Computed values

[r²SCAN+rVV10] C1 O2 Zr6 [P-31m, trigonal]: magnetic moment = 0.0 Bohr magnetons per atom
[r2SCAN] Ag4 Ge1 [I4/m, tetragonal]: magnetic moment = 0.0 Bohr magnetons per atom
[r2SCAN] CaRhIn2 [Pnma]: magnetic moment = 0.0 Bohr magnetons per atom
[r²SCAN+rVV10] eta-Nb3Fe3N [Fd-3m]: magnetic moment = 1.0 Bohr magnetons per atom
[r²SCAN+rVV10] Hg1 Na2 Se2 [I4/mmm, tetragonal]: magnetic moment = 0.0 Bohr magnetons per atom
[r2SCAN] full-Heusler Ni2HfSn: magnetic moment = 0.0 Bohr magnetons per atom
[r2SCAN] Fe5 Ge2 [R-3m, rhombohedral]: magnetic moment = 1.7 Bohr magnetons per atom
[r2SCAN] Mo1 O36 Y17 Zr6 [P1, triclinic] (remark: the magnetic order is undecided): magnetic moment = 0.0 Bohr magnetons per atom
[r²SCAN+rVV10] F10 O2 Sn3 Sr1 [C2/m, monoclinic]: magnetic moment = 0.0 Bohr magnetons per atom
[r²SCAN+rVV10] As1 Cs2 Na2 [R-3m, rhombohedral]: magnetic moment = 0.0 Bohr magnetons per atom
[r2SCAN] Be1 Cu1 Ga1 Se3 [Cm, monoclinic]: magnetic moment = 0.0 Bohr magnetons per atom
[r²SCAN+rVV10] titanium monophosphide [P6_3/mmc, hexagonal]: magnetic moment = 0.0 Bohr magnetons per atom
[LDA] Ga2 Sc1 Zn1 [P4/mmm, tetragonal]: magnetic moment = 0.0 Bohr magnetons per atom
[r2SCAN] Cu1 N1 Ti3 [Cmcm, orthorhombic]: magnetic moment = 0.0 Bohr magnetons per atom
[r2SCAN] Pt1 Rh1 Sn2 Sr1 [P4/nmm, tetragonal]: magnetic moment = 0.0 Bohr magnetons per atom
[r2SCAN] Au4 Ca2 Zn3 [Cmcm, orthorhombic]: magnetic moment = 0.0 Bohr magnetons per atom
[HSE06] Np1 O6 Ti2 [C2/m, monoclinic] (remark: the magnetic order is undecided): magnetic moment = 0.0 Bohr magnetons per atom
[r2SCAN] Cu2 Sn1 Te4 Tl2 [Fmm2, orthorhombic]: magnetic moment = 0.0 Bohr magnetons per atom
[r²SCAN+U] Ba24 Ga1 O40 V7 [I-4m2, tetragonal] (remark: the magnetic order is undecided): magnetic moment = 0.0 Bohr magnetons per atom
[HSE06] Mo1 O5 Si1 [C2/c, monoclinic]: magnetic moment = 0.0 Bohr magnetons per atom
[r²SCAN+U] Cd2 Mn3 O8 [C2/m, monoclinic] (remark: the magnetic order is undecided): magnetic moment = 0.7 Bohr magnetons per atom
[r²SCAN+D4] Bi3 Te4 [R-3m, rhombohedral]: magnetic moment = 0.0 Bohr magnetons per atom
[PBEsol] chromium monocarbide [Fm-3m, cubic]: magnetic moment = 0.0 Bohr magnetons per atom
[r2SCAN] Lu2MoTc3 [P63/mmc]: magnetic moment = 0.0 Bohr magnetons per atom
[r2SCAN] O7 Ti6 [R-3, rhombohedral]: magnetic moment = 0.0 Bohr magnetons per atom
[PBEsol] B2 Be2 Nb3 [Immm, orthorhombic]: magnetic moment = 0.0 Bohr magnetons per atom
[r²SCAN+rVV10] O11 Sr1 Ta4 [P6_322, hexagonal]: magnetic moment = 0.0 Bohr magnetons per atom
[r²SCAN+rVV10] Ge1 Nb2 Te4 [P2_1/c, monoclinic]: magnetic moment = 0.0 Bohr magnetons per atom
[r2SCAN] Co4 Pt5 [I4/mmm, tetragonal]: magnetic moment = 1.1 Bohr magnetons per atom
[r2SCAN] Al1 In1 Mn1 Se4 [I-4, tetragonal]: magnetic moment = 0.0 Bohr magnetons per atom
[r²SCAN+rVV10] Hg1 Te3 Zn2 [Imm2, orthorhombic]: magnetic moment = 0.0 Bohr magnetons per atom
[r²SCAN+rVV10] La16Pd15GeSb32 [I-42m]: magnetic moment = 0.0 Bohr magnetons per atom